Task: estimate the r2SCAN result for Na on the Ga site in wurtzite GaN (charge -1, Cs but nearly C3v symmetry, local vibrational mode: the 6th highest of 8, in a phonon gap).
Answer: fraction of the mode's kinetic energy on one N atom 2.20 Å from the defect Na atom 0.32, fractional contribution to the mode's kinetic energy from the larger contributor of 2 nitrogen atoms 2.19 Å from the defect's sodium 0.23, mode kinetic energy fraction on the defect Na 0.17 and fractional contribution to the mode's kinetic energy from the smaller contributor of 2 nitrogen atoms 2.19 Å from the defect's sodium 0.12

Q: What does RPBE//rev-vdW-DF2 give for the reaction AlH(CH3)2* → AlH(CH3)* + CH3* on Al-terminated Al3Ta(110) precovered with 5.7 I per nm² (1.4 nm² cell) (remark: this method puts whole depositions too far uphill; an adsorbed state may be short-lived; the layer rearranges into a higher form than its reference, and a lower one may exist)?
A: The reaction energy E_rxn, non-interacting separate adsorbates is 0.53 eV.

Q: What does PBE0-D3(BJ)//ωB97X-D3(BJ) (ωB97X-V for some structures) give for the gas-phase reaction MoO2(acac)2 + C6H5OH → MoO(OC6H5)(acac)2(OH) (second reactant: a molecular model of a phenolic hydroxyl; surface modeled: an oxidised carbon mask, or a resist; acac: acetylacetonate) (remark: not checked against measurements)?
A: The enthalpy of reaction at 298 K is 17.7 kJ mol⁻¹.

Task: estimate the RPBE//rev-vdW-DF2 result for CH3CH2I on O/Ru(0001) at an O precoverage of 9.8 atoms/nm² (1.02 nm² cell) (remark: the same calculation in rev-vdW-DF2 missed its lab check on clean surfaces).
Answer: E_ad (negative = bound) -0.13 eV and ΔΔE_ads vs. clean surface (positive = weaker binding) 0.32 eV

Task: estimate the PBEsol ΔSCF on r2SCAN+rVV10 geometries result for a surface Hf atom (bonded to 6 O, and to Cl of the adsorbate; 1.2 Å below the adsorbate-free surface's top heavy atom) beside intact adsorbed TaCl5 on bare monoclinic HfO2(001) (coverage 0.95 per nm²) (remark: its lab check passed, but had no case like this; the surface is metastable, as it has a lower form; its calibration, in a metal, may not carry over; at best metastable, as a reacted form is lower; less sure for a transition metal in a compound).
Answer: E_B(Hf 4f7/2) (adsorbate-free surface E_vac = 0, calibrated to one experimental line) 22.04 eV

Task: estimate the r2SCAN+rVV10 result for the etch step *GeCl2 + HCl(g) → *GeCl2-Cl + H (on 1 O) (HCl splitting its H-Cl bond; once the site has reacted with 2 HCl) on bare rutile GeO2(110) (1.07 nm² cell) (remark: sensitive to the slab's thickness; charges from the smooth valence density).
Answer: Bader charge on the reacting Ge in the TS 2.13 e, Bader charge on the reacting O in the TS -1.25 e, Bader charge on the reacting Cl in the TS -0.51 e and Bader charge on the reacting H in the TS 0.56 e

Task: estimate the PBE0-D3(BJ) on r2SCAN+rVV10 geometries result for the reaction In-O + H2 → In-H + H-O of one molecule with one In-O bond in amorphous InGaZnO4 (at one 2.26 Å bond picked as typical, with the attacked In bonded to 6 O, and the leaving O to 2 Zn and 2 In at angles of 90°, 99° and 132° to the bond) (remark: a learned potential made the glass; reducing the cations instead may be far more favourable).
Answer: calculated supercell bandgap at the Γ point in the transition state 3.44 eV and calculated Γ-point band gap of the product supercell 3.36 eV

Q: What does HSE06-D3(BJ)//r2SCAN+rVV10 give for the etch step (*O)SiF3 + *Si-F → *O-*Si + SiF4(g) (SiF4 leaving, with a neighbour's F; once the site has reacted with 2 HF) on a-SiO2 with 4.1 F atoms/nm² (at the Si that starts bonded to F at 1.56, F at 1.57, F at 1.57 and O at 1.60 Å, whose 1.60 Å bond breaks, 1.45 nm² cell) (remark: r2SCAN+rVV10 missed its lab check on barriers; one patch of a glass that a learned potential made; one site of one small amorphous model; the surface is metastable, as it has a lower form)?
A: The E_a is 3.54 eV and the activation energy of the reverse reaction starting from the adsorbed products is 1.36 eV.

Q: What does HSE06 on r2SCAN geometries give for an O atom (bonded to 3 Ga; 2.95 Å from the defect) at an O vacancy holding one H (charge -1; as H on metal; the missing O was bonded to 1 In, 1 Ga and 1 Zn; nearest metals Zn at 2.2 Å, Ga at 2.2 Å, In at 2.5 Å, Ga at 2.8 Å and Zn at 3.1 Å) in amorphous In-Ga-Zn oxide (In:Ga:Zn = 1:4:1) (remark: such values missed their lab check; a learned potential made the glass; it may ionize in a larger cell; metals trap two of the electrons, and in HSE06 such forms are almost never as stable as charge +1; the sign means little, as η is near 1)?
A: The C_Q(¹⁷O) is 4.00 MHz.

Task: estimate the LAK on r2SCAN geometries result for F-43m InAs containing 2.8×10²⁰ cm⁻³ of Sn_As defects (1.56% of As sites) (periodic array of neutral dopants, at the undoped r2SCAN+rVV10 lattice, no spin-orbit coupling) (remark: not checked against measurements; its carriers are neither clearly free nor bound).
Answer: total moment μ_tot per dopant 0.27 μB, Sn local moment 0.04 μB and local magnetic moment on the neighbors of Sn 0.02 μB

Q: What does r2SCAN-D4/SMD//B3LYP-D4 give for the aqueous cleavage of the Si-N bond of Si(NHSiH3)2(NH2)-NH2 (a cluster model of silicon nitride) by two HF (3 further explicit waters, etchant at 1 mol/L, its parts already together, associative path) (remark: this method missed its lab check; ωB97M-V's Si-N barriers are far below those from measured etch rates)?
A: The activation free energy at 25 °C (largest rise from the reactants or any earlier minimum) is 38.0 kJ mol⁻¹ and the per-bond log10 TST rate (rate in s⁻¹) for 1 M preassociated etchant at T = 25 °C is 6.1.

Task: estimate the HSE06 result for Cl in an interstitial position in 4H-CSi (4H polytype, charge +1).
Answer: minimum chlorine–carbon separation r_min 1.66 Å, bond-stretching force constant k between Cl and its nearest C neighbor 26.0 eV/Å², minimum chlorine–silicon separation r_min 2.02 Å, bond-stretching force constant k between Cl and its nearest Si neighbor 16.5 eV/Å², distance between Cl and its 2nd closest neighboring C atom 2.22 Å and Cl–C stretching force constant for the 2nd nearest C atom 7.5 eV/Å²

Q: What does ωB97X-D3(BJ) give for gaseous AlH((CH3)3CNH)(CH3)?
A: The net dipole moment is 1.26 D.

Q: What does PBEsol give for Zn at the coincidence interface of Mo(110) with Si-terminated 3C-SiC(111) (one solute atom per 0.84 nm², matched at 6:5 surface cells, rotated by 19.5°, SiC strained by 2.3% and 0.2%) (remark: the same calculation in r2SCAN missed its lab check; an idealized interface, with no sites tried inside the SiC; includes a transfer of charge that parted faces wouldn't have)?
A: The Rice-Wang change in cleavage work per impurity atom (negative when embrittling), impurity left on the SiC side of the cleaved interface is -1.52 eV.

Task: estimate the rev-vdW-DF2 result for an ordered monolayer of the phosphonic acid C8H19O3P (R-PO(OH)2 → RPO3H* + ½ H2, R = octyl) on bare Cu(110) (4.46 molecules per nm², 2 per cell) (remark: not checked against measurements; a thicker slab binds a little more weakly).
Answer: ΔE_rxn per molecule (vs uncoated surface + gas, negative if favourable) -2.56 eV and grafting energy per unit area from the vapour onto the ungrafted surface (negative = favourable) -11.4 eV/nm²

Q: What does PBEsol on rescaled r2SCAN geometries give for the Cu_Al–F_Al pair (with F off-center) in Al [Fm-3m, no. 225] (108-site supercell, 4.26 Å apart, on lattice sites 2.82 Å apart, sharing no host neighbours, F beside 3 Al) (remark: the same calculation in r2SCAN missed its lab check on indium's pairs in Cu and Ag; may include binding to the vacancy beside F; may not be converged with the k-mesh)?
A: The binding energy of the complex (positive if association is favoured) is -0.002 eV.